- gas-phase dissociative ionization e⁻ + AlH3(NEtMe2) → AlH2(NEtMe2)⁺ + H + 2 e⁻: B2GP-PLYP-D3(BJ)//ωB97X-D3(BJ) (remark: not checked against measurements) thermochemical threshold at 0 K 8.66 eV
- one Co adatom at the triangular-microfaceted B step of the Rh(111) surface: transition-state theory on RPBE with PBEsol's prefactor (remark: the same calculation in r2SCAN+rVV10 missed its lab check on barriers) single-path rate of adatom descent at the step via the hopping mechanism at 25 °C 14000 s⁻¹, single-path rate of adatom descent at the step via the hopping mechanism at 100 °C 620000 s⁻¹, single-path rate of adatom descent at the step via the hopping mechanism at 250 °C 4.9e+07 s⁻¹, single-path rate of adatom descent at the step via the hopping mechanism at 400 °C 5.5e+08 s⁻¹
- Pb interstitial in a-InGaZnO4, mean over cells' lowest sites: HSE06 on r²SCAN geometries (remark: not checked against measurements; a learned potential made the glass) transition level (+2/+4) above Ev 0.85 eV
- baddeleyite-type HfO2, In-vacancy pair (In_Hf–V_O), charge +1, on the O site with 3 Hf at 2.04 to 2.14 Å, atom: In with 6 O at 2.09 to 2.27 Å, part of the defect: DFT (r2SCAN) ground-state Bader charge of In 1.94 e
- atomistic model 3 of SiO2 on the basal planes of 4H-SiC, O atom (bonded to 2 Si at 1.61 to 1.63 Å with an angle of 142°; 5.7 Å into the amorphous SiO2 from the interface at the Si face (0001) of 4H-SiC) in a stack: r²SCAN ΔSCF on HSE06 geometries (remark: atoms' shifts narrowly missed their lab check; one small model of the interface) EB − ⟨EB⟩ for O 1s (average taken inside the amorphous SiO2) 0.01 eV
- OH-terminated α-cristobalite SiO2(101) with 4.9 single Si-OH groups per nm², band of the O-H stretch of OH bonded to Hf (the 2nd highest in wavenumber of 3 such; one mode per cell) at the reacting site before the step Hf-O-H* + SiH3(NiPr2) → Hf-O-SiH3* + HNiPr2 (earlier: HfCl4 binds at O-H and loses Cl as HCl, then H2O replaces the grafted group's Cl with OH, releasing HCl (three times)), 1.6 nm² cell: r²SCAN+rVV10 mean bond distance of the stretching bonds 0.959 Å, Cartesian force constant of the bonded pair projected onto the bond axis 51.2 eV/Å²
- the reaction Al(CH2CHCH2)Cl2* → AlCl2* + CH2CHCH2* on Al/Rh-terminated RhAl(110): harmonic transition-state theory on rev-vdW-DF2 (remark: this method missed its lab check on barriers) decadic logarithm of the forward rate coefficient in s⁻¹ at 200 °C 9.8, decadic logarithm of the forward rate coefficient in s⁻¹ at 300 °C 10.3, decadic logarithm of the forward rate coefficient in s⁻¹ at 400 °C 10.7, base-10 logarithm of the per-site reverse rate constant in s⁻¹ at 300 °C and unit coverages 6.7, log10 γ at 300 °C, γ = reaction probability per gas-surface collision 0.0
- m-ZrO2, Se on the O site (Se_O), charge 0, on the O site with 3 Zr at 2.05 to 2.16 Å: DFT (r2SCAN) mean QTAIM charge q(Zr) of 2 atoms 2.5 Å from the centre of the defect 2.52 e, Bader partial charge q on one zirconium atom lying 2.7 Å from the defect center 2.57 e, Bader partial charge q on one oxygen atom lying 2.7 Å from the defect center -1.30 e, Bader charge of one O atom 2.8 Å from the defect center (lower value of the 2 types at that distance) -1.36 e, Bader charge of one O atom 2.8 Å from the defect center (higher value of the 2 types at that distance) -1.30 e, mean QTAIM charge q(O) of 3 atoms 2.9 Å from the centre of the defect -1.34 e